oxidative attack of aqueous H2O2, together with NH3, on the Ge–Si bond of the SiGe model cluster GeH2(SiH3)-SiH3, 1 mol dm⁻³ preassociated etchant, 3 further water molecules treated explicitly, oxidation in more than one elementary step
functional: ωB97M-V/SMD//B3LYP-D4
remark: this method missed its lab check
Gibbs energy of the reactant complex relative to the separated reactants (25 °C): 29.1 kJ/mol
Gibbs energy of the first transition state relative to the separated reactants (Si-O forms, 25 °C): 57.7 kJ/mol
Gibbs energy of the first intermediate relative to the separated reactants (with the bond whole, 25 °C): 49.5 kJ/mol
Gibbs energy of the second transition state relative to the separated reactants (Ge-Si breaks, 25 °C): 77.2 kJ/mol
Gibbs energy of the second intermediate relative to the separated reactants (with the bond broken and nothing in its place, 25 °C): 52.1 kJ/mol
Gibbs energy of the product complex relative to the separated reactants (25 °C): -388.3 kJ/mol